Calculated properties

formula & case & functional & remark & q(E$_{F}$ = E$_{VBM}$), In$_{0.5}$Ga$_{0.5}$As [e] & stable charge state at the CBM of In$_{0.5}$Ga$_{0.5}$As [e] \\
\hline
an O vacancy near the interface of Al2O3 on In0.5Ga0.5As(110) & 4.2 Å into the amorphous Al2O3 from interface 2, the lower (110) face of In0.5Ga0.5As against Al2O3, at a site bonded to 3 Al & HISS & one site in one model; shallow levels aren't counted; includes a wider rearrangement of the stack; a lower structure may be missing & 2 & 0.00 \\